First-principles data

## bare Cu(111), ordered monolayer of the carboxylic acid C13H26O2 (R-COOH → RCOO* + ½ H2, R = dodecyl), 4.55 molecules per nm², 1 per cell
r2SCAN+rVV10 on rev-vdW-DF2 geometries results
remark: this kind of calculation missed its lab check; such changes were mostly too negative
ΔΦ: -1.12 eV